r2SCAN+rVV10 predicts that the reaction AsHC(CH3)3* → AsH2* + CH2C(CH3)2(g) (β-hydride elimination; the group's β H atom goes to the As atom that bore the alkyl) at the two atoms of one dimer (Ge-AsHC(CH3)3 and Ge-H) on otherwise H-passivated Si(001)-2×1 surface with Ge as the topmost atomic layer (surface cell area 2.36 nm²) has a zero-point correction to ΔE_rxn, to the separated products of -0.19 eV.

r2SCAN+rVV10 predicts that the reaction BH3(g) → BH2* + H* (dissociative adsorption) at two neighbouring rebonded atoms at a step's foot (bare Si and bare Si) on otherwise H-covered Si(001)-2×1 with rebonded SB steps (4.73 nm² cell) has a ZPE correction to the reaction energy, separated reactants → product of 0.08 eV.

r2SCAN+rVV10 gives the etch step (*Ge)(*GeH)2GeH + H(g) → (*GeH)2GeH2 + *Ge• (H• breaking the Ge-Ge back bond) on H-covered Ge(110) with one adatom bound to each topmost Ge (1.36 nm² supercell) a zero-point energy correction to the reaction energy relative to the separated reactants of 0.19 eV.